revTPSS gives Al1 Li1 Sc1 Sn1 in Pmmm an electronic density of states near the Fermi level (within about 0.2 eV) of 0.304 states/eV per atom and a mean Fermi velocity ⟨vF⟩ of 6.632 10⁵ m/s.
SG4 predicts that Ba1 Ca2 Cd1 Sn1 Zn2 in R3m has a ΔEf of -0.31 eV per atom.
MGGAC predicts that I1 Na1 O2 in C2/c has a photon energy at which the absorption coefficient reaches 10 μm⁻¹ of 2.969 eV, a power reflection coefficient at 589 nm of 16.40 %, a n at 589 nm of 2.358, a k (589 nm) of 0.072, a n at 193 nm of 1.838 and a k (193 nm) of 0.862.
HSE06 hybrid DFT predicts that Mo1 Ti1 V2 in Fm-3m has an electronic density of states near the Fermi level (within about 0.2 eV) of 1.401 states/eV per atom, a mean Fermi velocity ⟨vF⟩ of 4.406 10⁵ m/s, an elastic constant C11 of 268.7 GPa, an elastic constant C12 of 163.0 GPa and an elastic constant C44 of -13.45 GPa.
DFT (PBEsol) predicts that Al2 Ca2 Mg1 Tl4 in P1 has an electronic density of states near the Fermi level (within about 0.4 eV) of 0.406 states/eV per atom and a ΔE vs. C2/m order of 8.709 meV per atom.
OFR2 gives Ag1 Au2 Cu1 In2 in P3m1 an electronic density of states near the Fermi level (within about 0.2 eV) of 0.256 states/eV per atom.
AM05 predicts that As1 Ga2 P6 Sb5 in R3m (constrained to the In5Ga2P6As lattice) has an electronic density of states near the Fermi level (within about 0.4 eV) of 0.369 states/eV per atom.
r2SCAN meta-GGA gives Ca3 Hf1 Mo1 O7 in I4mm a theoretical band gap of 0.00 eV.